Computed values

formula & symmetry & case & method & result \\
\hline
MgLa2SiO6 & C2/m & - & r2SCAN & density 6.400 g cm⁻³; mean nearest-neighbour distance 1.955 angstrom; a-axis lattice constant 9.322 angstrom; length of lattice vector b 5.379 angstrom; c-axis lattice parameter 5.408 angstrom; lattice angle β of the conventional cell 125.4 deg \\
Ag$_2$MgSiS$_4$ & I$\bar{4}$2m & at 1 gigapascals & LDA & static dielectric constant 8.4 \\